Simulation summary

DFT-r2SCAN gives MgIrAgZn (space group F-43m) a permittivity at 633 nm (ε1) of -10 and a permittivity at 633 nm (ε2) of 15.
DFT-r2SCAN predicts that tetragonal Rh₅Zn₂SiB₂ (space group P4/mbm, No. 127) has a permittivity at 633 nm (ε1) of 3.5 and a permittivity at 633 nm (ε2) of 18.
r2SCAN+rVV10 gives monoclinic HfNbSe₄ (space group P2/m, No. 10) a permittivity at 633 nm (ε1) of 1.6 and a permittivity at 633 nm (ε2) of 6.8.
DFT-r2SCAN predicts that Li4MgGa (space group P6/mmm) has a permittivity at 633 nm (ε1) of -11 and a permittivity at 633 nm (ε2) of 10.
DFT-r2SCAN gives Y2MgCoC (space group P4/mmm) a permittivity at 633 nm (ε1) of -2.0 and a permittivity at 633 nm (ε2) of 17.
DFT-r2SCAN predicts that tetragonal ordered ScMg₀.₂₅Zn₀.₇₅ (space group P4/mmm, No. 123) has a permittivity at 633 nm (ε1) of -3.5 and a permittivity at 633 nm (ε2) of 17.
r2SCAN+rVV10 gives monoclinic K₃SnAs₃ (space group Cm, No. 8) a permittivity at 633 nm (ε1) of 9.3 and a permittivity at 633 nm (ε2) of 2.9.
DFT-r2SCAN gives hexagonal La₂Zn₆Ga₃ (space group P6̄2m, No. 189) a permittivity at 633 nm (ε1) of 0.72 and a permittivity at 633 nm (ε2) of 26.